First-principles data

crystal & case & functional & remark & transition-state energy (relative to the separated reactants) [eV] & activation barrier (from the adsorbed state) [eV] & reaction energy (from the separated reactants to the adsorbed products) [eV] \\
\hline
a-SiO$_{2}$ with a surface OH coverage of 4.1 per nm² & reaction O-[C3H9Si]* + MoO2Cl2 → O-MoOCl2(O[C3H9Si])* at a full inhibitor layer of hexamethyldisilazane (bound by SiMe3(NHSiMe3) + H* → SiC3H9* + SiC3H11N; 2.8 per nm²), in-plane cell area 1.45 nm² & ωB97M-V//r2SCAN+rVV10 & not checked against measurements; one patch of a glass that a learned potential made; the slab has a lower form & 1.02 & 1.48 & -0.32 \\